According to HSE06 ΔSCF on r2SCAN+rVV10 geometries, a surface O atom (bonded to Si, and to Ta of the adsorbate; 1.1 Å below the adsorbate-free surface's top heavy atom) beside reacted TaCl5 (inserted into a surface Si-O bond) on dried amorphous SiO2, with strained, exposed Si and 1.4 free OH per nm² (coverage 0.69 per nm²) (remark: its lab check passed, but had no case like this; one small patch, and a learned potential made the glass; the surface is metastable, as it has a lower form; other products may be lower) has a core-level O 1s binding energy (from the vacuum level of the adsorbate-free surface, calibrated to one measured line) of 537.21 eV and a core-level O 1s binding-energy shift (relative to the substrate's own line) of -0.95 eV.
At the HSE06 ΔSCF on r2SCAN+rVV10 geometries level, an O atom (in ClOS; bonded to S, and to Hf of the surface) of reacted SOCl2 (split into ClOS (on Hf and O) and Cl (on Hf)) on hydroxylated monoclinic HfO2(-111), with 2.3 terminal OH and 2.3 bridging OH per nm² (coverage 0.76 per nm²) (remark: its lab check passed, but had no case like this; other products may be lower) shows a core-level O 1s binding energy (from the vacuum level of the adsorbate-free surface, calibrated to one measured line) of 537.89 eV and a core-level O 1s binding-energy shift (relative to the substrate's own line) of 2.70 eV.